With HSE06 hybrid DFT, we obtain for Al4GeO8 (P21/c, No. 14) a modulus of elasticity (HSE06) of 397 GPa, a G_HSE06 of 160 GPa and a K0 of 254 GPa.
Calculations on KBC2O6 (I-42d, No. 122) with HSE06 hybrid DFT yield a modulus of elasticity (HSE06) of 41 GPa, a modulus of rigidity (G) of 16 GPa, a K0 of 36 GPa, a minimum shear modulus of 4.5 GPa and a minimum linear compressibility normalized by volumetric compressibility (β_min/βV) of -20.1 %.